When the (110) face of Ag$_2$Cu$_3$F$_8$ [C2/m] (15.3 Å film) is calculated with HSE06, the net moment is 0.2 μB/atom.

We ran PBEsol on the (10-11) surface of PrAl2Si2 [P-3m1] (6.4 Å film) and found that its net moment is 0.5 μB/atom.